Calculated properties

Crystal, Case, Theory, Remark, "E_B(Ga 2p) − ⟨E_B(Ga 2p, defect-free film)⟩ [eV]"
amorphous Ga-Zn-O with Ga:Zn = 5:1, "Ga atom (with a share of the trapped electrons; neighbours O at 1.86, 1.90 and 1.91 Å; nearest metal Ga at 2.61 Å; 3.68 Å from the defect) at interstitial H (charge -1; as a hydroxyl; nearest metals Ga at 2.4 Å, Ga at 2.6 Å, Zn at 2.7 Å, Ga at 3.0 Å and Ga at 3.2 Å)", LAK ΔSCF on r²SCAN geometries, "not checked against measurements; a learned potential made the glass; metals trap two of the electrons; includes a lasting rearrangement of the glass; without the cell's charged background, about 0.2 eV higher per unit of positive charge", -0.47
amorphous In-Ga-O with In:Ga = 1:5, "Ga atom (with a share of the trapped electrons; neighbours O at 1.92, 1.93, 1.97 and 2.11 Å; nearest metal Ga at 2.50 Å; 1.78 Å from the defect) at an O vacancy holding one H (charge -1; as H on metal; the missing O was bonded to 3 Ga; nearest metals Ga at 1.8 Å, Ga at 1.8 Å, Ga at 2.0 Å, Ga at 3.3 Å and Ga at 3.6 Å)", LAK ΔSCF on r²SCAN geometries, "not checked against measurements; a learned potential made the glass; metals trap two of the electrons, and in HSE06 such forms are almost never as stable as charge +1; without the cell's charged background, about 0.2 eV higher per unit of positive charge", -0.89